First-principles data

[r²SCAN] α-titanium(III) oxide, Sn dopant on a Ti site, sublattice concentration 1/16: lattice constant a = 5.158 Å, lattice constant c = 13.75 Å, mean distance from the doped site to its 6 nearest neighbours = 2.297 Å, change in volume per atom = 2.368 %
[r²SCAN] NiSnF6 (R-3), Pt substituting for Sn, 1 in 4: lattice constant a = 5.028 Å, lattice constant c = 13.79 Å, mean distance from the doped site to its 6 nearest neighbours = 1.956 Å, change in volume per atom = -2.183 %